(10-12)-oriented Au2Ta surface [P6/mmm] / r²SCAN+rVV10 / workfunction 4.70 eV
Hf2Ni [I4/mcm], (310) surface, no spin / r2SCAN meta-GGA / workfunction 3.76 eV
Y2BiO [P4/nmm], (110) surface / r2SCAN meta-GGA / workfunction 2.69 eV
AgTe [Fm-3m], (111) surface / r²SCAN+rVV10 / workfunction 5.17 eV
(103)-oriented Ag2SrSi2 surface [I4/mmm] / r2SCAN meta-GGA / workfunction 3.70 eV
(10-10)-oriented Al6CoSi2 surface [P-62m], ISPIN = 1 / r2SCAN meta-GGA / workfunction 4.06 eV
(011)-oriented SnCoMn surface [Cmcm] / r2SCAN meta-GGA / workfunction 4.24 eV
(111)-oriented InTa6Sb surface [Pm-3] / r2SCAN meta-GGA / workfunction 4.08 eV
(101)-oriented MoNb4Hf surface [P4/mmm] / DFT (PBEsol) / workfunction 3.73 eV
(131)-oriented CuZrHf surface [Fmmm] / r2SCAN meta-GGA / workfunction 3.96 eV
(201)-oriented Mo2U2C3 surface [C2/m] / DFT (PBEsol) / workfunction 3.81 eV
BaCo2Al9 [P6/mmm], (10-10) surface, no spin / r2SCAN meta-GGA / workfunction 3.43 eV
(101)-oriented CoWB surface [Pnma], ISPIN = 1 / r2SCAN meta-GGA / workfunction 4.88 eV
(321)-oriented Tc5Si3 surface [I4/mcm] / DFT (PBEsol) / workfunction 4.67 eV
(0001)-oriented CdHfLiB3 surface [P-3m1] / r2SCAN meta-GGA / workfunction 3.76 eV
(001)-oriented ZrHfO surface [P21/c] / r2SCAN meta-GGA / workfunction 3.21 eV
(114)-oriented Zr2Si3 surface [I-4m2] / r2SCAN meta-GGA / workfunction 4.04 eV
CaIn5Pb2 [P4/mmm], (001) surface / r2SCAN meta-GGA / workfunction 3.74 eV
(101)-oriented Sc2PbO2 surface [I4/mmm] / r2SCAN meta-GGA / workfunction 3.91 eV
Ba2HgO4 [I4/mmm], (001) surface / r2SCAN meta-GGA / workfunction 3.15 eV
Cu3Al [P63/mmc], (10-10) surface / r2SCAN meta-GGA / workfunction 4.81 eV
(221)-oriented MoW3 surface [Pm-3n] / r2SCAN meta-GGA / workfunction 4.33 eV
(11-22)-oriented Au2Ba surface [P6/mmm] / r2SCAN meta-GGA / workfunction 2.74 eV
(100)-oriented RhDy2Li surface [Fm-3m] / DFT (PBEsol) / workfunction 2.92 eV